compound, symmetry, case, theory, result, measured
ordered Si0.5Ge0.5, No. 44, -, r2SCAN, polycrystalline shear modulus in the Voigt-Reuss-Hill approximation 62.15 GPa; modulus of elasticity (Hill average) 149.4 GPa; isotropic Poisson ratio (VRH) 0.202; estimated Vickers hardness (empirical correlation) 9.385 GPa; aggregate compressional wave velocity V_P 6.523 km/s, -
MgCd2Se3, No. 186, -, PBE, polycrystalline shear modulus in the Voigt-Reuss-Hill approximation 14.94 GPa; modulus of elasticity (Hill average) 40.34 GPa; single-crystal elastic constant C11 66.22 GPa; single-crystal elastic constant C12 37.49 GPa; single-crystal elastic constant C13 31.03 GPa, -
PtNiCu2, No. 25, -, MACE-MPA-0 (machine-learned potential), polycrystalline shear modulus in the Voigt-Reuss-Hill approximation 62.89 GPa; modulus of elasticity (Hill average) 167.8 GPa; isotropic Poisson ratio (VRH) 0.334; aggregate compressional wave velocity V_P 4.506 km/s; polycrystalline shear wave velocity 2.250 km/s; Debye temperature (elastic) 321.9 K, -
ordered Mg0.75Zn0.25O, No. 166, -, MACE-MPA-0 (machine-learned potential), polycrystalline shear modulus in the Voigt-Reuss-Hill approximation 90.61 GPa; modulus of elasticity (Hill average) 227.2 GPa; ΔE (vs. C2/m phase) 4.01 meV atom⁻¹, -
PdS, No. 131, -, PET-OMat-S (machine-learned potential), polycrystalline shear modulus in the Voigt-Reuss-Hill approximation 20.62 GPa; modulus of elasticity (Hill average) 57.69 GPa; single-crystal elastic constant C11 127.2 GPa; single-crystal elastic constant C12 45.70 GPa; single-crystal elastic constant C13 103.4 GPa; single-crystal elastic constant C33 205.5 GPa, -
Sc2InGaS6, No. 8, -, SevenNet-l3i5 (machine-learned potential), polycrystalline shear modulus in the Voigt-Reuss-Hill approximation 20.00 GPa; modulus of elasticity (Hill average) 51.22 GPa; isotropic Poisson ratio (VRH) 0.281; aggregate compressional wave velocity V_P 4.345 km/s; polycrystalline shear wave velocity 2.399 km/s; Debye temperature (elastic) 282.7 K, -
HfVAlC, P3m1, P3m1 order with 50% unlike pairs, MACE-MPA-0 (machine-learned potential), polycrystalline shear modulus in the Voigt-Reuss-Hill approximation 87.23 GPa; modulus of elasticity (Hill average) 218.6 GPa; highest zone-center phonon frequency of the computed cell 539.1 1/cm; total energy with respect to the P-3m1 configuration with 0% unlike-atom pairs 10.45 meV atom⁻¹, -
TiVSiGe, Pm, -, PET-MAD-S 1.6 (machine-learned potential), polycrystalline shear modulus in the Voigt-Reuss-Hill approximation 48.60 GPa; modulus of elasticity (Hill average) 129.9 GPa; isotropic Poisson ratio (VRH) 0.337; aggregate compressional wave velocity V_P 5.854 km/s; polycrystalline shear wave velocity 2.906 km/s; Debye temperature (elastic) 399.1 K, -
MgAgAs-type TiPtGe, -, -, PBE, polycrystalline shear modulus in the Voigt-Reuss-Hill approximation 59.23 GPa; modulus of elasticity (Hill average) 157.3 GPa; single-crystal elastic constant C11 203.6 GPa; single-crystal elastic constant C12 126.7 GPa; single-crystal elastic constant C44 79.17 GPa, -
CoCuAl2, No. 123, -, PET-OMat-S (machine-learned potential), polycrystalline shear modulus in the Voigt-Reuss-Hill approximation 66.28 GPa; modulus of elasticity (Hill average) 171.8 GPa; single-crystal elastic constant C11 192.6 GPa; single-crystal elastic constant C12 115.9 GPa; single-crystal elastic constant C13 120.9 GPa; single-crystal elastic constant C33 164.1 GPa, -
hexagonal-diamond Ge, P63/mmc, -, r2SCAN, polycrystalline shear modulus in the Voigt-Reuss-Hill approximation 55.06 GPa; modulus of elasticity (Hill average) 131.5 GPa; single-crystal elastic constant C11 153.0 GPa; single-crystal elastic constant C12 37.45 GPa; single-crystal elastic constant C13 22.04 GPa; single-crystal elastic constant C33 176.4 GPa, "Ge (Fd-3m): shear modulus = 56.46 GPa, Young's modulus = 132 GPa"
ordered GaSb0.25As0.75, No. 215, -, PET-MAD-S 1.6 (machine-learned potential), polycrystalline shear modulus in the Voigt-Reuss-Hill approximation 38.13 GPa; modulus of elasticity (Hill average) 94.19 GPa; single-crystal elastic constant C11 94.57 GPa; single-crystal elastic constant C12 41.58 GPa; single-crystal elastic constant C44 48.67 GPa; isotropic Poisson ratio (VRH) 0.235, -